Formula  Symmetry  System  Theory  Remark  Result
H interstitial near the nitrided SiO$_2$/4H-SiC interface on the polar faces  -  4.9 Å into the 4H-SiC from interface 1, the Si face, (0001), of 4H-SiC against nitrided SiO2, bonded to 1 C + 1 Si at charge +1, bonded to 4 Si at charge -1  HISS  one site in one model; shallow levels aren't counted; its depth differs with its charge  stable charge with the Fermi level at the VBM of 4H-SiC 1 e; stable charge with the Fermi level at the CBM of 4H-SiC -1 e
bare Si(100) slab with p(2×2) dimer buckling  -  O atom (in Cl2OW; bonded to W, and to Si of the surface) of reacted WOCl4 (split into Cl2OW (on Si) and 2 × Cl (on Si)), surface coverage 0.85 nm⁻²  r2SCAN on r2SCAN+rVV10 geometries  other products may be lower  Bader charge of O (ground state) -1.28 e
HF + Si(NH$_2$)$_4$ → NH$_3$ + SiF(NH$_2$)$_3$ (in water)  -  1 molar in pure water, molecules treated as undissociated, explicit solvent omitted  DLPNO-CCSD(T)/CBS//B3LYP-D4 plus ωB97M-V/SMD solvation  checked against only a few measurements; the continuum hydrates HF too weakly  Gibbs energy of reaction at 25 °C -95.3 kJ/mol
bare C54-TiSi2(001)  -  surface Ti atom (bonded to 2 H and 8 Si, and to Si of the adsorbate; 0.1 Å above the adsorbate-free surface's top heavy atom) beside reacted trisilylamine (split into H8NSi3 (on Si and Ti) and H (on Si and Ti)), coverage 0.64 per nm²  r2SCAN ΔSCF on r2SCAN+rVV10 geometries  its lab check passed, but had no case like this; the thin slab distorts; the surface is metastable, as it has a lower form; its calibration, in a metal, may not carry over; other products may be lower  core-level Ti 2p3/2 binding energy (from the Fermi level, calibrated to one measured line) 454.01 eV
reaction Ta((CH3)3CN)(N(CH3)2)(NH)* → Ta((CH3)3CN)(N(CH3)2)N* + H* on N-terminated ε-TaN(10-11)  -  -  RPBE//rev-vdW-DF2  this method puts whole depositions too far uphill  reaction energy (each species adsorbed separately) -0.11 eV
alpha-quartz SiO$_2$  -  pair made of C at the Si position and B at the Si position (C$_\text{Si}$–B$_\text{Si}$), charge 0, spin 1/2, about C1 symmetry, nucleus: Si with 4 O at 1.60 to 1.66 Å, 1.66 Å from the atom with the most spin  PBEsol on HSE06 geometries  the isotropic part lacks core polarization  isotropic ²⁹Si hyperfine coupling a 39.6 MHz; axial ²⁹Si hyperfine coupling b (A∥ = a + 2b) 0.89 MHz
reaction TiH(N(CH3)2)2Cl* + H* → Ti(N(CH3)2)2Cl* + H2* on Al-terminated γ-TiAl(110)  -  -  rev-vdW-DF2  the saddle is only one stage's, and another may be higher; DFT didn't follow the whole path  Ti-H distance in the transition state (breaking bond) 1.82 Å; H-H distance in the transition state (forming bond) 1.16 Å; magnitude of the transition state's imaginary frequency (rigid slab) 852 cm-1; net Bader charge on the adsorbate in the transition state -1.63 e; zero-point correction to the forward barrier -0.02 eV
free-standing (001) slab of monoclinic (P21/c) Hf$_{0.5}$Zr$_{0.5}$O$_2$ with 6 cation layers  -  Hf and Zr ordered on alternating planes, unpassivated  one-shot HSE06 on r2SCAN+rVV10 orbitals and geometries  not checked against measurements; the k-mesh can miss a band edge  ionisation energy (face with the higher vacuum level) 8.08 eV; ionisation energy (face with the lower vacuum level) 7.98 eV; electron affinity (face with the higher vacuum level) 3.00 eV; electron affinity (face with the lower vacuum level) 2.90 eV; calculated band gap (counting any surface states) 5.08 eV
free-standing 2H-WS$_2$ monolayer with Cl replacing one S atom and a neighbouring S atom missing from the same plane  -  -  DFT-HSE06  such values missed their lab check  transition level above valence band (+1/0) 0.97 eV; transition level below conduction band (+1/0) 1.39 eV; transition level relative to the vacuum level (+1/0) -5.14 eV; transition level above valence band (0/-1) 2.06 eV; transition level below conduction band (0/-1) 0.30 eV; transition level relative to the vacuum level (0/-1) -4.05 eV
gaseous Sc(SH)2  -  name: bis(sulfanyl)scandium  ωB97M-V without VV10//ωB97X-D3(BJ)  -  dipole moment 2.99 D
a free-standing (0001) film of 6 cation layers cut from wurtzite (P63mc) GaN  -  2×2 cell, with 3 × (Cl⁻ added on the positive face and H⁺ added on the negative face) per 35 Å² cell  r2SCAN+rVV10  not checked against measurements; sensitive to the arrangement of H; the k-mesh can miss a band edge  ionisation energy (polarization's positive face) 7.94 eV; ionisation energy (polarization's negative face) 4.24 eV; electron affinity (polarization's positive face) 5.55 eV; electron affinity (polarization's negative face) 1.85 eV; calculated band gap (counting any surface states) 2.39 eV
Ge(100)-(2×1), with one OH and one H on each dimer, and every OH on the same side of the row  -  band of the Hf-Cl stretch of Cl bonded to Hf (the lower in wavenumber of 2 such; one mode per cell) at the reacting site after the step O-H* + HfCl4 → O-HfCl3* + HCl, 1.3 nm² cell  rev-vdW-DF2  the product may have lower forms  mean length of the stretching bonds 2.431 Å
β-Ga$_2$O$_3$  C2/m, no. 12  Fe at the Ga position (Fe$_\text{Ga}$), octahedral Ga site, charge +2, 3 unpaired electrons, no free-carrier scattering, 1e20 defects/cm³, averaged over directions  PBEsol (partly with r2SCAN force constants) + T-matrix and Boltzmann transport  the same calculation in r2SCAN missed its lab check on dopants that give free carriers; the defect's scattering is probably a little low; leaves out scattering by the defect's spin or reorientation; the change in the bonds probably reaches beyond the atoms calculated; sensitive to a small gap between the defect's levels  lattice thermal conductivity at 300 K (free paths limited by boundaries to 20 nm) 5.19 W/(m K); lattice thermal conductivity at 300 K (free paths limited by boundaries to 100 nm) 8.19 W/(m K); lattice thermal conductivity at 300 K (free paths limited by boundaries to 1000 nm) 12.3 W/(m K)
short-circuited SrIrO$_3$/BaTiO$_3$/SrIrO$_3$ (001) capacitor with a tetragonal P4mm film and IrO$_2$-terminated electrodes  -  t$_{FE}$ = 17 cation layers, BaO-terminated, cubic perovskite SrIrO$_3$ strained to the FE lattice, sharp interfaces, single domain  r2SCAN+rVV10  not checked against measurements; a band edge is near the Fermi level in r2SCAN+rVV10, so carriers may spill into the film  out-of-plane zero-field polarization of the structure in the film's middle 18.5 μC/cm²; electric displacement field in the film's middle 17.3 μC/cm²
tricarbonyl(2,3-dimethylbutadiene)ruthenium adsorbed on TiN(111), with a full layer of O in the places of the next N  -  molecularly adsorbed at 1.08 per nm²  r2SCAN+rVV10  an idealized termination  net Bader charge on the adsorbate 0.04 e; work function change on adsorption -0.13 eV
Mg substituting for one Al atom at a depth of 2.1 Å in Al/Ni-terminated NiAl(110)  -  -  r2SCAN+rVV10 on rescaled rev-vdW-DF2 geometries  the same calculation in rev-vdW-DF2 missed its lab check on pure metals  substitution energy (Mg taken from solid Mg, Al returned to solid Al) 1.18 eV; segregation energy (from the like site 4.2 Å deep, negative if this site is favored) 0.13 eV
a-Si$_3$N$_4$ with an areal density of 4.3 per nm² for NH$_2$ and 4.3 per nm² for NH  -  reaction Ru(chd)(CO)3 → RuC9H8O3(NH2)* (in which the surface's Si-N bond parts, with what it took from the surface in brackets; Ru(chd)(CO)3 = tricarbonyl(1,3-cyclohexadiene)ruthenium) at a full inhibitor layer of butanal (bound by butanal → C4H8O*; 0.9 per nm²), simulation cell cross-section 1.16 nm²  r2SCAN+rVV10  one patch of a glass that a learned potential made; the slab has a lower form  Bader charge of the reacting Si atom at the transition state 3.12 e; Bader charge of the reacting N atom at the transition state -1.42 e; Bader charge of the reacting C atom at the transition state 1.06 e; Bader charge of the reacting O atom at the transition state -1.40 e
amorphous 1:2:1 indium-gallium-zinc oxide  -  O atom (bonded to 2 Ga and 1 Zn; to 1 In, 2 Ga and 1 Zn without the defect; 2.02 Å from the defect) at interstitial H (charge -1; as a hydroxyl; nearest metals Ga at 2.4 Å, Zn at 2.5 Å, Zn at 2.5 Å, In at 2.6 Å and Ga at 2.8 Å)  LAK on r2SCAN geometries  such values missed their lab check; a learned potential made the glass; metals trap two of the electrons, and in HSE06 such forms are almost never as stable as charge +1  quadrupole coupling C_Q of ¹⁷O 3.31 MHz
clean W(110) surface  -  Mo(CO)6 adsorbed on a full inhibitor layer of pyridine (bound by pyridine → C5H4N* + ½ H2; 4.7 per nm²), less one molecule per cell,, 10 Pa gas pressure, 1.48 nm² cell  transition-state theory on optB88-vdW//r2SCAN+rVV10  not checked against measurements; with estimated vibrations  log10 of the equilibrium fractional coverage by the intact molecule, ignoring reactions (250 °C) -5.5
Os  P6$_3$/mmc, no. 194  Mo diffusing by the vacancy mechanism, substituting for Os, as a complex with a vacant Os site  PBEsol on r2SCAN geometries  not checked against measurements  migration barrier (within the (001) plane) 3.25 eV; upper bound on the migration barrier (in all three dimensions) 3.41 eV; solute-vacancy binding energy (positive if they attract) 0.00 eV
amorphous ternary oxide containing gallium and zinc in a mole ratio of 1 to 5  -  O atom (bonded to 1 Ga and 3 Zn; 3.53 Å from the defect) at interstitial H (charge -1; as a hydroxyl; nearest metals Zn at 2.2 Å, Ga at 2.3 Å, Zn at 2.5 Å, Zn at 2.6 Å and Zn at 2.7 Å)  DFT-r2SCAN  not checked against measurements; a learned potential made the glass; metals trap two of the electrons, and in HSE06 such forms are almost never as stable as charge +1; includes a lasting rearrangement of the glass; without the cell's charged background, about 0.2 eV higher per unit of positive charge; with the core hole its sign may differ  initial-state O 1s binding-energy shift (relative to its element's mean in the defect-free film) -0.28 eV; initial-state O 1s binding-energy shift (relative to the same atom without the defect) -0.04 eV
amorphous InGaZnO4  -  O atom (bonded to 1 In and 2 Ga; 2.88 Å from the defect) at an O vacancy holding two H (charge 0; as two H on metals; the missing O was bonded to 3 In and 1 Zn; nearest metals In at 1.8 Å, Zn at 2.0 Å, In at 2.2 Å, In at 2.6 Å and Ga at 3.5 Å)  DFT-r2SCAN  such values missed their lab check; a learned potential made the glass; includes a lasting rearrangement of the glass  quadrupole coupling C_Q of ¹⁷O 5.34 MHz; field-gradient asymmetry η 0.77
CuAu-ordered GaAlAs2  P-4m2  interstitial B, an ordered alloy, with the pure elements as reservoirs  r2SCAN with HSE06 band edges  a lower state may be missing; not checked against measurements  formation energy with Fermi level in mid gap 4.06 eV; most stable charge with Fermi level in mid gap 1 e
single Fe atom on free-standing graphene with a C monovacancy  -  -  RPBE on r2SCAN+rVV10 geometries  the same calculation in r2SCAN+rVV10 missed its lab check; an electronic state is unsure  energy relative to the free atom (at the transition state for passing through) -3.55 eV; energy relative to an adatom on the pristine sheet (at the transition state for passing through) -3.57 eV
bare Ag(111) surface  -  ordered monolayer of the phosphonic acid C8H19O3P (R-PO(OH)2 → RPO3H* + ½ H2, R = octyl), 4.63 molecules/nm², 1 per cell  BEEF-vdW on rev-vdW-DF2 geometries  this kind of calculation missed its lab check; such changes were mostly too negative  change in work function on coating -0.57 eV
SiMe2(NMe2)2 adsorbed on Ru(0001), with a full layer of H in fcc hollows  -  molecularly adsorbed at 0.99 per nm²  r2SCAN+rVV10  at best metastable, as a reacted form is lower in r2SCAN+rVV10  net Bader charge on the adsorbate 0.07 e; work function change on adsorption -0.88 eV
H$_2$O(ads) → OH(ads) + H(ads) on CoSi(100) with mixed Co/Si termination  -  -  harmonic transition-state theory on rev-vdW-DF2  this method missed its lab check on barriers  log10 of the forward rate constant in s⁻¹ (200 °C) 4.9; log10 of the forward rate constant in s⁻¹ (300 °C) 6.2; log10 of the forward rate constant in s⁻¹ (400 °C) 7.1; log10 of the backward rate constant in s⁻¹ (300 °C, per site at unit coverages) 2.6; log10 of the reaction probability per collision from the gas (300 °C) -3.9
alpha-MoTe$_2$  -  Re at the Mo position (Re$_\text{Mo}$)  DFT-HSE06  -  distance from the Re atom to its nearest neighbour, Te (charge -1) 2.61 Å; displacement of the Re atom from the lattice site (charge -1) 0.31 Å
the gas-phase dissociation GeEt3⁻ → GeEt2 + C2H5⁻  -  -  ωB97M-V//ωB97X-D3(BJ)  not checked against measurements  dissociation energy at 0 K 3.44 eV
Co(CO)$_3$⁺ + H + 2e⁻ channel in electron ionization of gaseous CoH(CO)$_3$  -  -  ωB97M-V//ωB97X-D3(BJ)  not checked against measurements; unsure, as CCSD(T) disagrees  thermochemical threshold energy at 0 K 9.08 eV
Kr–Mo pair (neutral atoms, isolated)  -  lowest-energy state found, zero impact parameter, as a function of c.m. collision energy  scalar-relativistic Hartree-Fock  not checked against measurements  distance of closest approach (at 1000 eV) 0.641 Å; distance of closest approach (at 3000 eV) 0.461 Å
bare Cu(111)  -  reaction CHO2* + H2 → HCOOH + H* at a full inhibitor layer of HCOOH (bound by HCOOH → CHO2* + ½ H2; 6.7 per nm²), 1.48 nm² cell, gas at 10 Pa  transition-state theory on optB88-vdW//r2SCAN+rVV10  r2SCAN+rVV10 missed its lab check on layers' densities and losses  log10 of the net rate per site in s⁻¹, ignoring competing reactions (150 °C) -3.0; log10 of the net rate per site in s⁻¹, ignoring competing reactions (250 °C) -1.8; log10 of the net rate per site in s⁻¹, ignoring competing reactions (350 °C) -1.0; log10 of the net rate per site in s⁻¹, ignoring competing reactions (450 °C) -0.5